Simulation summary

[HSE06 hybrid DFT] C_O in an amorphous-HfO₂ stack with TiN(001) electrodes on both sides, 2.3 angstrom from the electrode's outer atomic plane at interface no. 1, bonding partners 2 Hf and 1 Ti, 8.6×10¹³ per square centimetre (remark: one site in one model; includes another atom's leaving its site; includes a wider rearrangement of the stack; far spins add noise; not checked against measurements): formation energy at the electrode Fermi level, referenced to graphite and molecular O₂ = 4.58 eV